Calculated properties

## fluorinated monoclinic HfO2(-111), with 18.3 F per nm², reaction Hf* + 4 F* + 4 Sn(acac)2(g) → Hf vacancy + Hf(acac)4(g) + 4 SnF(acac)(g) at a top Hf atom (originally bonded to 6 F; already out on the surface, 6.3 Å from its lattice site), in a rebuilt form of the surface, 1.31 nm² cell
RPBE//r2SCAN+rVV10 results
remark: r2SCAN+rVV10 missed its lab check on which materials etch; the surface has many rebuilt forms, and lower ones may exist; the surface is metastable, as it has a lower form
overall reaction energy per atom removed: 0.53 eV

## corundum (Al2O3), platinum in an interstitial position (Pt_i), charge +1, spin 1/2, about C1 symmetry, nucleus: O with 4 Al at 1.91 to 2.03 Å and 1 Pt at 2.31 Å, 2.31 Å from the atom with the most spin
HSE06 results
isotropic ¹⁷O hyperfine coupling a: -60.9 MHz
axial ¹⁷O hyperfine coupling b (A∥ = a + 2b): -13.9 MHz
quadrupole coupling eQVzz/h of ¹⁷O: 1.59 MHz
field-gradient asymmetry η: 0.14
net spin on the atom (in its Voronoi cell): 0.084 electrons
net s spin on the atom (in its PAW sphere): 0.007 electrons

## layered hexagonal GaN (layers constrained to be planar) doped with 18.8% Mg on the cation sublattice and charge-compensated by 6.25% vacancies on the N sublattice, stress-free, one quasi-random Ga39Mg9N45 cell
r2SCAN+rVV10 results
mean Bader charge of Ga: 1.65 e
mean Bader charge of Mg: 1.69 e
mean Bader charge of N: -1.76 e

## HCHO* → CH2* + O* step on an Ru(0001) slab with 3.1 Me-amd per nm² already adsorbed, 1.59 nm² cell, Me-amd: N,N'-dimethylacetamidinate
rev-vdW-DF2 results
remark: this method missed its lab check on clean surfaces' barriers
activation barrier from the adsorbed reactant: 0.87 eV
reverse activation barrier from the separately adsorbed products: 1.98 eV

## α-cristobalite SiO2(101) slab with 4.9 single Si–OH groups per square nanometer of surface, reaction O-AlMeCl* + H2O → O-AlMe(OH)* + HCl (co-reactant's ligand exchange; following O-H* + AlMe2Cl → O-AlMeCl* + CH4; the grafted Al is bonded to one O and one OH of the surface), 1.63 nm² cell
transition-state theory on rev-vdW-DF2//r2SCAN+rVV10 results
remark: r2SCAN+rVV10 missed its lab check on barriers; a higher saddle may lie on the way
log10 of the rate of crossing the barrier in s⁻¹ (from the gas at 1 Torr, per free site, 200 °C): -1.2
log10 of the rate of crossing the barrier in s⁻¹ (from the gas at 1 Torr, per free site, 300 °C): -0.7
log10 of the rate of crossing the barrier in s⁻¹ (from the gas at 1 Torr, per free site, 400 °C): -0.3
log10 of the rate constant of crossing the barrier in s⁻¹ (from the adsorbed state, 100 °C): -4.0
log10 of the rate constant of crossing the barrier in s⁻¹ (from the adsorbed state, 200 °C): -0.5
log10 of the rate constant of crossing the barrier in s⁻¹ (from the adsorbed state, 300 °C): 1.8

## gaseous BMe2(Me-amd), name: (N,N'-dimethylacetamidinato)dimethylborane
B2GP-PLYP-D3(BJ)//ωB97X-D3(BJ) results
remark: not checked against measurements; the ion is at best metastable
anion vertical detachment energy: 0.41 eV

## the reaction SiH3N(CH3)2* → N(CH3)2* + SiH3* on Si-terminated PtSi(011) (axes b < a < c) precovered with 3.8 CH2CHCH2 per nm², 1.58 nm² cell
rev-vdW-DF2 results
remark: this method missed its lab check on clean surfaces' barriers; any barrier to entering the layer is left out
energy of the transition state relative to the gas-phase reactant: -0.09 eV

## gas-phase abstraction Ti(N(CH3)2)3Cp + CH3 → Ti(CH3NCH2)(N(CH3)2)2Cp + CH4
ωB97X-D3(BJ) results
reaction entropy at 298 K and 1 bar: -2.0 J/(mol K)
zero-point contribution to the reaction enthalpy: 6.2 kJ/mol

## elementary step SiH3CH3* → SiH2CH3* + H* on the Si termination of tetragonal WSi2(112) at 6.4 nm⁻² Br precoverage, 1.24 nm² cell
harmonic transition-state theory on rev-vdW-DF2 results
remark: this method missed its lab check on clean surfaces' barriers; the surface itself rearranges; the layer has a lower arrangement that the search missed
log10 of the forward rate constant in s⁻¹ (200 °C): 1.6
log10 of the forward rate constant in s⁻¹ (300 °C): 3.0
log10 of the forward rate constant in s⁻¹ (400 °C): 4.0

## AlH(CH3)2I* → Al(CH3)2I* + H* step on the (101) face of Al/Cu-terminated θ-CuAl2
harmonic transition-state theory on r2SCAN+rVV10//rev-vdW-DF2 results
remark: the same calculation in rev-vdW-DF2 missed its lab check on barriers; an adsorbate has partly split; the barrier may be far too high, as the path may not begin at the reactant's lowest pose; the path may not begin at the reactant's pose; no saddle was found on the path
log10 of the backward rate constant in s⁻¹ (300 °C, per site at unit coverages): 10.3

## gaseous c-C4H2F6, name: 1,1,2,2,3,3-hexafluorocyclobutane
G0W0@ωB97X-D3(BJ)//ωB97X-D3(BJ) results
remark: not checked against measurements
binding energy of occupied level 19 (counted from the highest, with levels of like energy grouped): 38.5 eV
binding energy of occupied level 20 (counted from the highest, with levels of like energy grouped): 40.2 eV

## a-InGaZnO (In:Ga:Zn = 1:3:2), O atom (bonded to 2 Ga and 1 Zn; 3.06 Å from the defect) at interstitial H (charge -1; as H on metal; nearest metals Ga at 1.6 Å, Zn at 2.3 Å, Zn at 2.4 Å, Ga at 2.7 Å and Zn at 3.1 Å)
HSE06 on r2SCAN geometries results
remark: such values missed their lab check; a learned potential made the glass; usually not the lowest form at this charge; the sign means little, as η is near 1
quadrupole coupling C_Q of ¹⁷O: 4.59 MHz

## Ga7AlAs8 (space group F-43m), Rh on Ga's site, an ordered alloy, on the 4a site with 4 As neighbours at a mean 2.46 Å
DD-RSH-CAM results
lowest stable charge: -2 e

## (0001)-oriented LaF3 surface, reaction La(tfac)3* → La vacancy + La(tfac)3(g) (tfac = trifluoroacetylacetonate) at a top La atom (originally bonded to 9 F), 1.33 nm² cell
HSE06-D3(BJ)//r2SCAN+rVV10 results
remark: not checked against measurements; a state may be metastable
desorption energy of the etch product: 4.62 eV

## O_3≡Si• defect near the SiO2/Si(001) interface (model 2), 2.6 Å into the amorphous SiO2 from interface 1, total charge 0, reaction: Si-F + H2O → Si-OH + HF
HISS + transition-state theory with a kT/h prefactor results
remark: one path at one site in one model; not checked against measurements
log10 of the zero-point-corrected forward rate per second (at 125 °C): -6.2
log10 of the zero-point-corrected forward rate per second (at 400 °C): 1.8
log10 of the zero-point-corrected reverse rate per second (at 125 °C): 2.7
log10 of the zero-point-corrected reverse rate per second (at 400 °C): 7.1

## non-crystalline In-Zn oxide of metal composition In:Zn = 2:1, O atom (bonded to 3 In and 1 Zn; 3.70 Å from the defect) at an O vacancy (charge 0; the missing O was bonded to 4 In; nearest metals In at 1.4 Å, In at 2.0 Å, In at 2.4 Å, In at 2.8 Å and Zn at 3.7 Å)
LAK on r2SCAN geometries results
remark: such values missed their lab check; a learned potential made the glass
quadrupole coupling C_Q of ¹⁷O: 1.11 MHz

## zircon-type HfSiO4, pair made of silicon on the hafnium site and a hafnium-site vacancy (SiHf–VHf), charge 0, spin 1, about C1 symmetry, nucleus: O with 1 Si at 1.70 Å and 1 Hf at 2.38 Å, 3.08 Å from the atom with the most spin
PBEsol on HSE06 geometries results
isotropic ¹⁷O hyperfine coupling a: -9.67 MHz
axial ¹⁷O hyperfine coupling b (A∥ = a + 2b): -44.5 MHz
quadrupole coupling eQVzz/h of ¹⁷O: -9.11 MHz
net spin on the atom (in its Voronoi cell): 0.628 electrons

## gas-phase DI channel e⁻ + ZrF4(PH3) → 2e⁻ + ZrF3(PH3)⁺ + F
CCSD(T)//ωB97X-D3(BJ) results
remark: not checked against measurements
thermochemical threshold energy at 0 K: 12.96 eV

## amorphous Ga-Zn oxide (Ga:Zn = 5:1), Zn atom (bonded to 4 O and 1 H; to 4 O without the defect; 1.74 Å from the defect) at an O vacancy holding two H (charge 0; as two H on metals; the missing O was bonded to 3 Ga; nearest metals Ga at 1.8 Å, Ga at 2.1 Å, Ga at 2.2 Å, Ga at 3.1 Å and Zn at 3.4 Å)
HSE06 on r2SCAN geometries results
remark: such values missed their lab check; a learned potential made the glass
quadrupole coupling C_Q of ⁶⁷Zn: 18.0 MHz

## SiF2(CH3)2* → SiF(CH3)2* + F* on Pt(111)
optB88-vdW//rev-vdW-DF2 results
remark: the same calculation in rev-vdW-DF2 missed its lab check
activation barrier from the adsorbed reactant: 1.25 eV
energy of the transition state relative to the gas-phase reactant: 0.74 eV

## rhombohedral LaAlO3 (space group R-3c, No. 167), pair made of a nitrogen atom occupying an oxygen lattice site and a nitrogen atom occupying an oxygen lattice site (NO–NO), in its lowest form at each charge
HSE06 results
remark: not checked against measurements
transition level above valence band (+4/+3): 1.08 eV

## a-InGaZnO (In:Ga:Zn = 4:1:1), Ga atom (bonded to 4 O; to 5 O without the defect; 2.49 Å from the defect) at interstitial H (charge -1; as a hydroxyl; nearest metals Ga at 2.5 Å, Ga at 2.5 Å, In at 2.6 Å, In at 2.7 Å and In at 2.8 Å)
HSE06 on r2SCAN geometries results
remark: such values missed their lab check; a learned potential made the glass; the structure isn't a minimum in HSE06; metals trap two of the electrons, and in HSE06 such forms are almost never as stable as charge +1
quadrupole coupling C_Q of ⁷¹Ga: -25.0 MHz

## diamond cubic Si (space group Fd-3m, No. 227), pair made of substitutional germanium and substitutional sulfur (GeSi–SSi), net spin 0 μB at charge +2 and 1 μB at charge +1
r²SCAN results
remark: such barriers missed their lab check, and real ones can be far lower
classical capture barrier from the configuration-coordinate curves (hole capture at charge +1): 0.03 eV

## a-InGaZnO (In:Ga:Zn = 1:4:1), Ga atom (bonded to 4 O; 3.80 Å from the defect) at an O vacancy (charge +2; the missing O was bonded to 1 In, 1 Ga and 1 Zn; nearest metals Zn at 2.2 Å, In at 2.4 Å, Ga at 2.7 Å, Ga at 3.2 Å and Ga at 3.8 Å)
r²SCAN results
remark: not checked against measurements; a learned potential made the glass; without the cell's charged background, about 0.2 eV higher per unit of positive charge; with the core hole its sign may differ
initial-state Ga 1s binding-energy shift (relative to its element's mean in the defect-free film): 0.07 eV
initial-state Ga 1s binding-energy shift (relative to the same atom without the defect): 0.10 eV